Formula	Space group	Functional	Result
(22-1) Ti7Zn16SiO32 surface	C2/m	r²SCAN	surface formation energy 1.0 J m⁻²
Hg2Ir2B	Cmcm	r²SCAN	net spin moment 0.0 Bohr magnetons per atom